First-principles data

In₂SiSeS₂ (P-1) | r²SCAN+rVV10 shifted to the HSE06 gap | refractive index at 589 nm for light polarized at 38° to a: 3.26 | principal index of refraction at λ = 589 nm with vibration direction 26° from c: 3.72 | refractive index at 589 nm in a direction 50° from the b axis: 4.14
α-Zn₃V₂O₈ | r²SCAN shifted to the HSE06 gap | refractive index at 589 nm for light polarized along a: 2.23 | refractive index n along [010] at λ = 589 nm: 2.19 | index of refraction for c-polarized light (589 nm): 2.21